DFT results

| Formula | Space group | System | expt. | Functional | Remark | Result |
|---|---|---|---|---|---|---|
| C15 CaAl2 | Fd-3m | (100) surface | - | r2SCAN | - | surface energy 1.04 J/m² |
| Bi16 Mg7 O48 Pt1 | Fmmm | (113) surface plane | - | r2SCAN | - | surface energy 1.30 J/m² |
| Ag2 Th1 | P6/mmm | (11-22) surface plane | - | r2SCAN+rVV10 | - | surface energy 1.45 J/m² |
| Ag2 Ge1 Hg1 S1 Se3 | Cm | - | - | the Wannier-Mott model (on r2SCAN's masses and permittivity) | by the Wannier-Mott model | theoretical binding energy of the exciton that the optical gap counts 0.01 eV |
| Bi1 Br2 La1 O2 | Cm | treated as non-magnetic | - | r2SCAN+rVV10 | - | volume 21.1 Å³ per atom |
| H1 O7 P2 Tl1 | P2₁/c | (011) surface plane | - | r2SCAN+rVV10 | perhaps lowered by a distortion | surface energy 0.52 J/m² |
| Al1 Ga1 S3 | Cc | - | - | HSE06 | - | theoretical least direct gap 3.34 eV; theoretical band gap with spin-orbit coupling 3.34 eV; density 2.88 g/cm³; energy above competing phases 22 meV/atom |
| Co1 Li6 Ni9 O20 | C2/m | - | - | r2SCAN | - | formation energy -1.36 eV per atom |
| Ag2 Hg1 S1 Se3 Sn1 | P1 | - | - | r2SCAN+rVV10 | - | shear modulus 13 GPa; Young's modulus 34 GPa |
| K3Pt4In4 | I-43m | - | - | a learned potential, harmonic, on a structure that the potential relaxed and DFT didn't | - | lowest optical phonon at Γ (negative if imaginary) by a learned potential 48 cm⁻¹; highest phonon at Γ without the LO shift by a learned potential 220 cm⁻¹; lowest phonon among the waves that double the cell (negative if imaginary) by a learned potential 36 cm⁻¹; most imaginary phonon (negative, or 0 if there is none) by a learned potential 0 cm⁻¹; top of the phonon spectrum by a learned potential 220 cm⁻¹; mean phonon frequency by a learned potential 110 cm⁻¹ |
| Ga1 O4 Ru1 | I4₁md | (211) surface plane | - | r2SCAN | may be polar | surface energy 1.35 J/m² |
| As1 Cd1 P1 | Pna2₁ | - | - | HSEsol | - | theoretical least direct gap 1.93 eV; theoretical band gap with spin-orbit coupling 1.77 eV; density 4.92 g/cm³; energy above competing phases 26 meV/atom |
| Ba1 Bi3 Sr1 | Pnna | (110) surface plane | - | r2SCAN+rVV10 | - | surface energy 0.49 J/m² |
| As1 Ho1 Se1 | Pnma | - | - | r2SCAN+rVV10 | - | bulk modulus 86 GPa |
| Ba4 Cu6 Dy2 Ni1 O15 | Cmmm | - | - | r2SCAN | - | bulk modulus 121 GPa |
| As2 Cu3 K3 | R-3m | - | - | r2SCAN+rVV10 | - | bulk modulus 30 GPa |
| Co2 Ga3 Na1 | Cmcm | - | - | r2SCAN | - | bulk modulus 73 GPa |
| rhombohedral CdSnO₃ | - | - | - | the study of doping limits (r2SCAN, against HSE06's band edges) | - | n-type doping limit below the conduction-band bottom -1.46 eV; p-type doping limit above the valence-band top 1.79 eV |
| Ca1 La1 Mg1 O6 Ta1 | P2₁ | treated as non-magnetic | - | r2SCAN+rVV10 | - | density 6.53 g/cm³; cohesive energy 6.83 eV/atom |
| Ag2 As1 Cu1 Se4 | I-42m | - | - | r2SCAN | - | density 5.71 g/cm³; cohesive energy 2.93 eV/atom; states at Fermi level 0.12 per eV per atom |
| Mg1 O6 Pb2 Te1 | Fm-3m | - | - | r2SCAN | - | formation energy -1.61 eV per atom |
| Cr1 In1 Mg1 Se4 | Imma | - | - | r2SCAN | - | bulk modulus 64 GPa |
| Cu3 La2 | Cmcm | - | - | r2SCAN | the magnetic order is undecided | largest atomic moment 0.10 μB; magnetisation 0.03 T; size of the spin polarisation at Fermi level 10 % |
| sulvanite-type Cu₃TaTe₄ | - | (311) surface plane | - | r2SCAN+rVV10 | may be polar | surface energy 0.72 J/m² |
| Ag1 Al1 Cd2 Te4 | I-42m | - | - | r2SCAN+rVV10 | - | mean surface energy of the equilibrium shape 0.42 J/m²; share of the equilibrium shape on its main form of face 44 %; flatness of the equilibrium shape 1; elongation of the equilibrium shape 1; sphericity of the equilibrium shape 0.94; formation energy of a 5 nm particle -0.348 eV per atom |
| O8 Sr6 U1 | Fm-3m | - | - | HSE06 | - | theoretical band gap 1.35 eV |
| B1 N1 | P6₃/mmc | - | band gap = 6.0 eV (hexagonal) | HSE06 | - | theoretical band gap 4.76 eV |
| Ga1 In7 Sb8 | F-43m | - | - | r2SCAN+rVV10 | - | density 5.66 g/cm³; energy above competing phases 7 meV/atom; cohesive energy 2.94 eV/atom |
| Ba2 O6 Sb1 Tb1 | Fm-3m | - | - | r2SCAN | - | bulk modulus 145 GPa |
| Se7 Y4 | P-4b2 | (221) surface plane | - | r2SCAN+rVV10 | - | surface energy 0.74 J/m² |
| Cu3 Li1 Ni2 | P4mm | - | - | r2SCAN+rVV10 | the magnetic order is undecided | net magnetic moment 0.19 μB per atom |
| K2 O3 Zn2 | P2₁/c | interstitial P | - | r2SCAN, against HSE06's band edges | - | defect's donor level, below the conduction-band bottom 0.90 eV; defect's acceptor level, above the valence-band top 2.28 eV; defect's deepest level, from the nearer band edge 1.14 eV |